Simulation summary

Calculations on Cs3Bi2Br9 (cesium bismuth bromide) [P-3m1] (temperature: 300, bands: hse06, carriers: holes, doping: 19) with phonons at Γ and the response to a field (r2SCAN+rVV10) yield a static permittivity, as AMSET was given it of 9.5 and a polar phonon's effective energy of 14 meV. Calculations on Na2Te4O9 [P-1] with phonons at Γ and the response to a field (r2SCAN) yield a static permittivity, as AMSET was given it of 17.6 and a polar phonon's effective energy of 44 meV. With phonons at Γ and the response to a field (r2SCAN+rVV10), we obtain for PdGeS3 [C2/m] (temperature: 300, bands: hse06, carriers: holes, doping: 19) a static permittivity, as AMSET was given it of 8.2 and a polar phonon's effective energy of 38 meV. Calculations on Pd2BrCl3 [P1] (temperature: 300, bands: hse06, carriers: holes, doping: 19) with phonons at Γ and the response to a field (r2SCAN+rVV10) yield a static permittivity, as AMSET was given it of 6.7 and a polar phonon's effective energy of 29 meV. With phonons at Γ and the response to a field (r2SCAN+rVV10), we obtain for rock-salt silver chloride (temperature: 300, carriers: holes, doping: 19) a static permittivity, as AMSET was given it of 10.0 and a polar phonon's effective energy of 23 meV. Calculations on Au2S [Pn-3m] (temperature: 300, carriers: holes, doping: 19) with phonons at Γ and the response to a field (r2SCAN+rVV10) yield a static permittivity, as AMSET was given it of 7.0 and a polar phonon's effective energy of 12 meV. Calculations on NaSbTe2 [R-3m] (temperature: 600, carriers: holes, doping: 19) with phonons at Γ and the response to a field (r2SCAN+rVV10) yield a static permittivity, as AMSET was given it of 66.3 and a polar phonon's effective energy of 20 meV. With phonons at Γ and the response to a field (r2SCAN+rVV10), we obtain for pyrite-type MgTe2 [Pa-3] a static permittivity, as AMSET was given it of 12.4 and a polar phonon's effective energy of 31 meV. Calculations on Mg2Zn3SeS4 [I-4m2] with phonons at Γ and the response to a field (r2SCAN) yield a static permittivity, as AMSET was given it of 7.8 and a polar phonon's effective energy of 42 meV. With phonons at Γ and the response to a field (r2SCAN+rVV10), we obtain for Hg3AsS4Cl [P63mc] (temperature: 300, bands: hse06, carriers: electrons, doping: 19) a static permittivity, as AMSET was given it of 15.4 and a polar phonon's effective energy of 18 meV. With phonons at Γ and the response to a field (r2SCAN+rVV10), we obtain for Ga9As7S2Cl2 [Imm2] (temperature: 300, bands: hse06, carriers: electrons, doping: 19) a static permittivity, as AMSET was given it of 10.2 and a polar phonon's effective energy of 26 meV.